compound, symmetry, case, method, remark, formation energy [eV]
Ge₂Si₅Sn₅, P3m1, "neutral Si antisite on the Ge site (Si_Ge) (site 2 of 2), 36-atom cell, from the pure elements", PBEsol, -, 0.12
BaGaInMg₂, I4mm, "neutral missing Mg atom (v_Mg), 25-atom cell, from the pure elements", PBEsol, -, 1.57
NaO, Cmce, "neutral interstitial F (Fᵢ), 32-atom cell, O-rich", MS-PBEl, doubtful: it includes the strain energy of another functional's geometry, -1.96
HfZrSbAs, P-6m2, "neutral Hf vacancy, 32-atom cell, from the pure elements", r²SCAN+rVV10, doubtful: it includes the strain energy of another functional's geometry, 2.32
FrLiPo, P4/nmm, "neutral missing Fr atom (v_Fr), 24-atom cell, from the pure elements", r2SCAN, -, 2.54
Ga₃La₄Sn, Pmm2, "neutral missing Ga atom (v_Ga) (site 1 of 3), 32-atom cell, from the pure elements", HSE06, doubtful: it includes the strain energy of another functional's geometry, 2.43
ordered Zr₀.₅Ti₁.₅N, Amm2, "neutral Ti antisite on the Zr site (Ti_Zr), 24-atom cell, from the pure elements", PBEsol, -, -0.15
LiO₉Ru₂Sr₃, P3̄, "neutral missing Sr atom (v_Sr) (site 1 of 2), 45-atom cell, from the pure elements", PBEsol, -, 6.68
C₃Cr₂Ta₂, P1̄, "neutral Cr self-interstitial (Crᵢ), 35-atom cell, from the pure elements", PBEsol, doubtful: it relaxed to a cell whose proportions differ from the given one's by over 8%, 4.26
Pt₄Sn, C2/c, "neutral Pt antisite on the Sn site (Pt_Sn), 30-atom cell, Pt-rich", PBEsol, -, 0.66
Br₆Rb₂Zr, I4/m, "neutral interstitial Ar (Arᵢ), 36-atom cell, from the pure elements", AM05, doubtful: it includes the strain energy of another functional's geometry, 0.99
BaP₂RhTi, I4̄m2, "neutral Ti antisite on the Rh site (Ti_Rh), 25-atom cell, from the pure elements", r2SCAN, -, 0.09
Ga2Al2N3P, Cmm2, "neutral P-on-N antisite (site 2 of 2), 32-atom cell, from the pure elements", r2SCAN, -, 1.38
BiO₆ScZn₂, R3, "neutral missing Sc atom (v_Sc), 40-atom cell, from the pure elements", r²SCAN+rVV10, -, 14.38
NbRu₂Zr, Fm3̄m, "neutral Zr antisite on the Ru site (Zr_Ru), 32-atom cell, from the pure elements", BEEF-vdW, doubtful: it includes the strain energy of another functional's geometry, 0.73
CuPPt₅, P4/mmm, "neutral interstitial N (Nᵢ), 28-atom cell, from the pure elements", r²SCAN+SOC, doubtful: it includes the strain energy of another functional's geometry, 2.09